Calculated properties

## CoNi<sub>3</sub>Si<sub>8</sub> (space group Pmmm, no. 47), ε_[001] = +2.4%, uniaxial
MACE-MPA-0 (machine-learned potential) results
strain energy: 3.846 meV per atom
tension-positive uniaxial stress: 3.857 GPa